Simulation summary

PBEsol run on In4PSb3 (R3m) finished: elastic Debye temperature = 206.8 K
BEEF-vdW run on CuGeLu (No. 194) finished: energy of formation = -0.58 eV per atom
PET-OMAD-S (machine-learned potential) run on Br₆CsLiTe (No. 149) finished: shear modulus (Hill average) = 4.37 GPa, Young's modulus (Hill average) = 11.57 GPa, elastic constant C11 = 18.14 GPa, elastic constant C12 = 7.88 GPa, elastic constant C13 = 8.46 GPa, elastic constant C33 = 14.08 GPa
HSE06 run on AlMnV (No. 107) finished: energy of formation = 0.20 eV per atom
HSE06 run on Ni₃Rh (No. 139), in the unit cell of CoNi₃ finished: net moment = 0.95 μB per atom
r²SCAN+D3(BJ) run on Mo₄S₇Se (No. 8) (remark: doubtful: two programs disagree under rVV10) finished: lattice constant a = 25.50 Å
r²SCAN run on GeO₈Si₂Ti (No. 71) finished: mean electronic relative permittivity = 4.378, long-wavelength refractive index (mean over directions) = 2.092
HSE03 run on Cr₃Ga₂Mn (No. 99) finished: theoretical band gap = 0.00 eV
r²SCAN run on GeNaSb (No. 186) finished: theoretical band gap = 0.27 eV
HSE06 run on CsLiMnTe₂ (No. 119), -1.6% biaxial strain parallel to (001) (remark: not the ground state) finished: lattice constant a = 4.541 Å, lattice constant c = 15.92 Å, density = 4.553 g/cm³, mean distance to the nearest neighbour = 3.023 Å, shortest distance from Cs to its first shell of neighbours = 3.993 Å, longest distance from Cs to its first shell of neighbours = 3.993 Å
PBEsol+SOC run on L12 Rh₃Ta, uniaxially strained by -3.6% along [110] (remark: without LO-TO splitting) finished: top optical phonon = 270 cm⁻¹
PET-OMAD-S (machine-learned potential) run on Al5AsSb4 (R3m) finished: shear modulus (Hill average) = 29.34 GPa, Young's modulus (Hill average) = 74.40 GPa, elastic constant C11 = 97.34 GPa, elastic constant C12 = 33.03 GPa, elastic constant C13 = 28.91 GPa, elastic constant C33 = 104.3 GPa
r²SCAN run on CuRhAl2 (P4/mmm) finished: volume = 13.1 Å³ per atom
r²SCAN run on Ir2ZnGa (P4/mmm), on the lattice of Ir2ZnAl finished: density of states within about 0.2 eV of the Fermi level = 0.196 states/eV per atom, mean Fermi velocity = 10.90 10⁵ m/s, Drude plasma energy (mean over directions) = 6.930 eV, Drude plasma energy (in the basal plane) = 7.021 eV, Drude plasma energy (along c) = 6.743 eV, resistivity times mean free path, ρλ (mean over directions) = 11.15 10⁻¹⁶ Ω m²
LDA run on CaCd3 (Pm-3m) finished: energy of formation = -0.26 eV per atom [experiment: CaCd3 (phase not stated): formation enthalpy -30 kcal/mol (298 K)]
HSE06 run on C₂GeSi₅ (No. 156) finished: lowest optical phonon at the zone centre (negative if imaginary) = 81.47 cm⁻¹